{"compound": "PtP2O6F2", "space_group": "P-3", "system": "electrons", "method": "HSE06 with spin–orbit coupling", "remark": "The electrons are so heavy that they may hop rather than move in bands, which the calculation assumes", "thermoelectric power at 900 K and a carrier density of 1e+18 cm⁻³ [μV K⁻¹]": -889, "thermoelectric power at 900 K and a carrier density of 1e+19 cm⁻³ [μV K⁻¹]": -691, "thermoelectric power at 900 K and a carrier density of 1e+20 cm⁻³ [μV K⁻¹]": -492, "thermoelectric power at 900 K and a carrier density of 1e+21 cm⁻³ [μV K⁻¹]": -292}
{"compound": "caesium chlorochromate (CsCrO3Cl)", "space_group": "Pnma", "method": "DFT (r2SCAN)", "1D u_rms(Cs) at 298 K [Å]": 0.171, "1D u_rms(Cr) at 298 K [Å]": 0.154, "1D u_rms(Cl) at 298 K [Å]": 0.192, "1D u_rms(O) at 298 K [Å]": 0.192}
{"compound": "gamma-Ca2SiO4", "space_group": "Pnma", "system": "holes", "method": "HSE06 with spin–orbit coupling", "thermoelectric power at 900 K and a carrier density of 1e+18 cm⁻³ [μV K⁻¹]": 816, "thermoelectric power at 900 K and a carrier density of 1e+19 cm⁻³ [μV K⁻¹]": 618, "thermoelectric power at 900 K and a carrier density of 1e+20 cm⁻³ [μV K⁻¹]": 419, "thermoelectric power at 900 K and a carrier density of 1e+21 cm⁻³ [μV K⁻¹]": 222}
{"compound": "suolunite (Ca2Si2O5(OH)2·H2O)", "space_group": "Fdd2", "method": "DFT (r2SCAN)", "maximum longitudinal piezoelectric coefficient e33* [C/m²]": 0.82, "maximum longitudinal piezoelectric coefficient d33* [pC/N]": 6.4, "maximum shear piezoelectric charge constant [pC/N]": 5.0, "magnitude of the hydrostatic piezoelectric strain constant [pC/N]": 6.2, "largest longitudinal open-circuit electric field per unit uniaxial stress [mV m/N]": 94.6, "max. coupling kt² [%]": 7.5}
{"compound": "Ba5Nd8Mn4O21", "space_group": "I4/m", "method": "r2SCAN+U", "barium phonon band centre [cm-1]": 87, "neodymium phonon band centre [cm-1]": 152, "manganese phonon band centre [cm-1]": 216, "oxygen phonon band centre [cm-1]": 339}
{"compound": "RbSmO2", "space_group": "R-3m", "system": "at 300 K", "method": "DFT (r2SCAN)", "median heat-carrier MFP [nm]": 15, "median heat-carrier speed [km/s]": 2.5, "median τ of heat-carrying phonons [ps]": 7.6}
{"compound": "InMo3Se3", "space_group": "P6_3/m", "method": "r2SCAN+rVV10", "cell volume per atom [Å³/atom]": 21.9}
{"compound": "CaPtTeO6", "space_group": "P312", "system": "conduction electrons", "method": "r2SCAN with spin–orbit coupling", "thermoelectric power at 600 K and a carrier density of 1e+18 cm⁻³ [μV K⁻¹]": -759, "thermoelectric power at 600 K and a carrier density of 1e+19 cm⁻³ [μV K⁻¹]": -561, "thermoelectric power at 600 K and a carrier density of 1e+20 cm⁻³ [μV K⁻¹]": -365, "thermoelectric power at 600 K and a carrier density of 1e+21 cm⁻³ [μV K⁻¹]": -181}